Calculated properties

At the DFT (PBEsol) level, the band of the skeletal bend at CH bonded to two C and Hf (the lower in wavenumber of 2 such; one mode per cell) at the reacting site after the step O-H* + Hf(MeCp)2Me(OMe) → O-Hf(MeCp)2(OMe)* + CH4 on surface-hydroxylated α-Al$_2$O$_3$(0001) with bridge-bonded OH at an areal density of 15.3 nm⁻² (1.4 nm² cell) (remark: not checked against measurements; the product may have lower forms; rough, from few k-points) shows an IR intensity per cell summed over both in-plane directions of 36 km/mol.

According to r2SCAN+rVV10, the band of the Si-Si stretch of SiH3 bonded to Si (mixed with the motion of the slab's own bonds; one mode per cell) at the reacting site before the step SiH3* → SiH* + H2(g) (at two bonded surface atoms (Si-SiH3 and Si-H)) on H-terminated Si(110) (apart from the reaction site) (1.3 nm² cell) (remark: not checked against measurements; this method's intensities are noisy on Si and Ge, and weak ones by twofold or more; less sure, as it couples to atoms that were held) has an IR intensity per cell from the dynamic dipole normal to the surface of 0.0 km/mol.

According to rev-vdW-DF2, the band of the antisymmetric N-H stretch of hydrogen-bonded NH2 bonded to Hf and Si (one mode per cell) at the reacting site before the step N-HfCl3* + NH3 → N-HfCl2(NH2)* + HCl (earlier: HfCl4 binds at N-H and loses Cl as HCl) on (0001) surface of β-Si$_3$N$_4$ bearing 6.0 NH$_2$ and 6.0 NH per square nanometer (1.5 nm² cell) (remark: not checked against measurements) has an IR intensity per cell from the dynamic dipole normal to the surface of 24 km/mol.

At the rev-vdW-DF2 level, the band of the Si-O stretch of O bonded to two Si (mixed with the O-Si stretch of SiH3 bonded to O; one mode per cell) at the reacting site after the step O-H* + SiH3(NiPr2) → O-SiH3* + HNiPr2 on amorphous SiO$_2$ surface model (OH coverage = 4.1 nm⁻²) (1.5 nm² cell) (remark: not checked against measurements; one small patch, and a learned potential made the glass; the product may have lower forms) shows an IR intensity per cell from the dynamic dipole normal to the surface of 110 km/mol.

According to rev-vdW-DF2, the band of the bend of OH bonded to Hf (mixed with the torsion of OH bonded to Hf; the lower in wavenumber of 2 such; one mode per cell) at the reacting site after the step Mo(CO)6 → Mo(CO)5* + CO on hydroxylated monoclinic HfO2(-111), with 2.3 terminal OH and 2.3 bridging OH per nm² (1.3 nm² cell) (remark: not checked against measurements; the product may have lower forms; less sure, as it couples to atoms that were held) has an IR intensity per cell from the dynamic dipole normal to the surface of 9.1 km/mol.

At the DFT (PBEsol) level, the band of the symmetric Ge-H stretch of GeH3 bonded to Ge (one mode per cell) at the reacting site after the step GeH4(g) → GeH3* + H* (at two bonded surface atoms (bare Ge and bare Ge)) on H-terminated Ge(110) (apart from the reaction site) (1.4 nm² cell) (remark: not checked against measurements; the product may have lower forms) shows an IR intensity per cell from the dynamic dipole normal to the surface of 38 km/mol.